DFT results

## La3PTe2 [I4/mmm], (110) surface, 12.7 Å slab
PBEsol results
remark: doubtful
electronic density of states at the Fermi level N(EF): 0.374 states/eV per atom

## Ti2CuAl [Pmmm], neutral copper vacancy, supercell of 32 atoms
PBE results
density of states within about 0.4 eV of the Fermi energy: 1.040 states/eV per atom

## 1T-TiSe2, sheet, layer count 2
r2SCAN results
work function Φ: 5.49 eV

## W2CoPtP2 [Pmn2_1]
MACE-MPA-0 (machine-learned potential) results
K0: 251 GPa

## PtTe [R-3m]
PBE results
density of states within about 0.4 eV of the Fermi energy: 0.457 states/eV per atom

## Ta3Pb3SeS5 [P31m]
LDA results
atomic volume: 21.2 Å³/atom

## Ge3N4 [I-43d], carbon replacing nitrogen, substitution level 1/16
PBEsol results
net spin magnetization integrated over the cell: 1 μ_B
maximum site-projected spin moment: 0.355 μ_B

## In5GaTe6, sheet
PBE+rVV10L results
remark: doubtful: it includes the strain energy of another functional's geometry
formation energy per atom: -0.23 eV atom⁻¹

## hexagonal GaTe, sheet, layer count 3
PBE+D3(BJ) results
CBM depth below vacuum: 4.17 eV

## zinc blende GaAs, silicon replacing gallium, substitution level 1/16
PBE results
cell parameter a: 5.779 Å
average bond length at the dopant site (4 nearest neighbors): 2.443 Å
relative change in mean atomic volume: 0.568 %

## HgP4 [P21/c], Se substituting for P (next to 2 P), 1 in 24
r2SCAN results
remark: doubtful: a label or description may not fit the structure that was computed
average bond length at the dopant site (2 nearest neighbors): 2.476 Å

## HgSbSe2S, sheet
PBEsol+D3 results
hole conductivity effective mass (directional harmonic mean): 0.257 m_0

## InGa2Al3P3As3 [Cm]
PBEsol+D3(BJ) results
remark: doubtful: it includes the strain energy of another functional's geometry
formation energy per atom: -0.33 eV atom⁻¹

## wurtzite AgBr, (11-20) surface, 13.1 Å slab
PET-MAD-S 1.6 (machine-learned potential) results
surface energy: 0.09 J/m²

## TaWTi2N4 [P3m1], oxygen replacing nitrogen (site 8 of 8), doped with 12.5% oxygen
TPSS results
density of states within about 0.4 eV of the Fermi energy: 0.402 states/eV per atom

## CaSrZr2O6 [Amm2]
HSE06 results
theoretical bandgap: 5.17 eV